Computed values

formula  symmetry  theory  average electron effective mass [m0]
LiNbO3-type magnesium metasilicate  -  GGA-PBEsol  0.43
Mg2CaP2O8  R3m, rhombohedral  GGA-PBE  0.43
cubic SrF2  Fm-3m  GGA-PBEsol  0.51
Ga3In3As2P4  Cm, monoclinic  r²SCAN  0.08